a-InGaZnO4 (cooling rate 3 K/ps), O atom (bonded to 1 In, 1 Ga and 1 Zn; 2.79 Å from the defect) at an O vacancy holding one H (charge +1; as H on metal; the missing O was bonded to 1 In, 1 Ga and 2 Zn; nearest metals Zn at 1.7 Å, Zn at 1.8 Å, Ga at 2.1 Å, In at 3.0 Å and Zn at 3.2 Å) / LAK on r2SCAN geometries (remark: such values missed their lab check; a learned potential made the glass; includes a lasting rearrangement of the glass; the sign means little, as η is near 1) / quadrupole coupling C_Q of ¹⁷O -5.12 MHz